r2SCAN+rVV10 predicts that BiAgSbS4 (space group #74) has an intensity reflection coefficient at 450 nm of 39 %, an intensity reflection coefficient at 550 nm of 33 %, an intensity reflection coefficient at 633 nm of 31 % and an intensity reflection coefficient at 650 nm of 31 %.
r2SCAN predicts that GaZn2IrSc4 (space group #166) has an intensity reflection coefficient at 450 nm of 42 %, an intensity reflection coefficient at 550 nm of 47 %, an intensity reflection coefficient at 633 nm of 49 % and an intensity reflection coefficient at 650 nm of 50 %.
r2SCAN predicts that LaSc2Rh (space group P4/mmm) has an intensity reflection coefficient at 450 nm of 57 %, an intensity reflection coefficient at 550 nm of 62 %, an intensity reflection coefficient at 633 nm of 61 % and an intensity reflection coefficient at 650 nm of 61 %.
r2SCAN predicts that shandite-type Tl2Pd3S2 has an intensity reflection coefficient at 450 nm of 39 %, an intensity reflection coefficient at 550 nm of 36 %, an intensity reflection coefficient at 633 nm of 46 % and an intensity reflection coefficient at 650 nm of 47 %.
r2SCAN predicts that AlInAg6Ba2 (space group #12) has an intensity reflection coefficient at 450 nm of 54 %, an intensity reflection coefficient at 550 nm of 66 %, an intensity reflection coefficient at 633 nm of 65 % and an intensity reflection coefficient at 650 nm of 66 %.
r2SCAN predicts that Y6C2OSe3 (space group #12) has an intensity reflection coefficient at 450 nm of 27 %, an intensity reflection coefficient at 550 nm of 28 %, an intensity reflection coefficient at 633 nm of 24 % and an intensity reflection coefficient at 650 nm of 22 %.
r2SCAN predicts that CuHoSi (space group #194) has an intensity reflection coefficient at 450 nm of 31 %, an intensity reflection coefficient at 550 nm of 52 %, an intensity reflection coefficient at 633 nm of 63 % and an intensity reflection coefficient at 650 nm of 62 %.
r2SCAN predicts that TiIrAl (space group P63/mmc) has an intensity reflection coefficient at 450 nm of 58 %, an intensity reflection coefficient at 550 nm of 58 %, an intensity reflection coefficient at 633 nm of 63 % and an intensity reflection coefficient at 650 nm of 64 %.
r2SCAN predicts that IrLa2Ca (space group #166) has an intensity reflection coefficient at 450 nm of 29 %, an intensity reflection coefficient at 550 nm of 37 %, an intensity reflection coefficient at 633 nm of 56 % and an intensity reflection coefficient at 650 nm of 58 %.
r2SCAN+rVV10 gives Bi2SnIn2 (space group #12) an intensity reflection coefficient at 450 nm of 73 %, an intensity reflection coefficient at 550 nm of 73 %, an intensity reflection coefficient at 633 nm of 75 % and an intensity reflection coefficient at 650 nm of 76 %.
r2SCAN gives Pt2LaSb2 (space group #11) an intensity reflection coefficient at 450 nm of 48 %, an intensity reflection coefficient at 550 nm of 48 %, an intensity reflection coefficient at 633 nm of 49 % and an intensity reflection coefficient at 650 nm of 49 %.
r2SCAN gives Sn8RhCa2 (space group #123) an intensity reflection coefficient at 450 nm of 66 %, an intensity reflection coefficient at 550 nm of 73 %, an intensity reflection coefficient at 633 nm of 73 % and an intensity reflection coefficient at 650 nm of 73 %.